Simulation summary

[PW6B95-D3(BJ)//ωB97X-D3(BJ)] the gas-phase protolysis W(NH2)Cl4 + NH3 → W(NH2)2Cl3 + HCl (remark: the same calculation in ωB97M-V missed its lab check on activation energies; strong spin-orbit coupling is left out): 298 K activation enthalpy for the doublet channel measured from the separated-reactant asymptote = 26.9 kJ mol⁻¹
[CCSD(T)//ωB97X-D3(BJ)] metathesis reaction AlH2F + SiH4 → AlH3 + SiH3F in the gas phase (remark: not checked against measurements; the saddle lies below the separated products): ΔH‡(298 K) relative to separated reactants on the singlet surface = 55.7 kJ mol⁻¹
[PBE0-D3(BJ)//ωB97X-D3(BJ)] formation of Pt(CH3)2(NH2)2(CO) from Pt(CH3)2(CO) and N2H4 by gas-phase oxidative addition (remark: the same calculation in ωB97M-V missed its lab check on activation energies; spin-contaminated): ΔH‡(298 K) relative to separated reactants on the singlet surface = 133.2 kJ mol⁻¹
[CCSD(T)//ωB97X-D3(BJ)] the gas-phase addition WOCl4 + H2S → W(OH)(SH)Cl4 (remark: not checked against measurements; its basis overbinds saddles with such heavy atoms, so the barrier is probably too low): ΔH‡(298 K) relative to separated reactants on the singlet surface = 112.9 kJ mol⁻¹